DFT results

[r2SCANh] In₃Al₂GaN₆ (P31m): calculated energy gap = 2.0 eV
[WC] AuZn (P6₃/mmc), neutral Au antisite on the Zn site (Au_Zn), 32-atom supercell (remark: doubtful: the k-mesh, or the interpolation on it, may be too coarse): density of electronic states g(E) within roughly 0.4 eV on either side of the Fermi level = 0.260 states/eV per atom
[EAM (force field)] PdAu (R-3m), (11-20) surface, 7.2 Å film: E_surf = 1.4 J/m²
[DFT (r2SCAN)] La₂Ti₂SiO₉ (C2/m), Sc replacing La (Sc_La) (7-fold site), on 1 of 4 sublattice sites: calculated maximum bandgap in the neighbourhood of the Fermi energy = 3.100 eV, calculated highest occupied to lowest unoccupied eigenvalue gap = 3.100 eV
[DFT (PBE)] HfMoCN (P3m1), (112̄0) slab, 6.0 Å slab: density of electronic states g(E) within roughly 0.2 eV on either side of the Fermi level = 0.598 states/eV per atom
[DFT (PBEsol)] Ti₂GeNiSi₂ (C2): mean Ni–neighbor distance (10 nearest neighbors) = 2.669 Å
[DFT (r2SCAN)] Y₂GaAlN₄ (Cm): cell volume per atom = 15 Å³/atom
[PBEsol+D3(BJ)] Ga₂AlAsSb₂ (Imm2), Sn replacing Al (Sn_Al), on 1 of 5 sublattice sites: calculated maximum bandgap in the neighbourhood of the Fermi energy = 0.230 eV, calculated highest occupied to lowest unoccupied eigenvalue gap = 0.000 eV
[DFT (LDA)] Cd₃SSeTe (Cm), (010) slab, 4.4 Å slab: electron affinity = 3.9 eV
[DFT (LDA)] Zn₅SSe₂Te₂ (R3m), (112̄0) slab, 4.1 Å slab: electron affinity = 3.4 eV
[PET-OMat-S (machine-learned potential)] Ru₄GeSi₃ (R3), neutral Ru antisite on the Ge site (Ru_Ge), relative to the pure elements, supercell of 32 atoms: E_form = 1.8 eV
[DFT (LDA)] BiSbS₂I₂ (Pmc2₁): electron effective mass m* = 0.30 m_e
[DFT (PBEsol)] CdHgZnTe₃ (P3m1), (112̄0) slab, 9.0 Å slab: ionisation energy = 5.1 eV
[DFT (PBE)] Mo5Ge3 (I4/mcm): density of electronic states g(E) within roughly 0.4 eV on either side of the Fermi level = 0.684 states/eV per atom
[SCAN] Tl, (0001) thin film, ≈14 Å thick, Tl → Cd substitution at the outermost Tl sites: density of electronic states g(E) within roughly 0.2 eV on either side of the Fermi level = 0.621 states/eV per atom
[MACE-MPA-0 (machine-learned potential)] In₂PAs (P3m1), (112̄0) slab, 8.4 Å slab: E_surf = 0.4 J/m²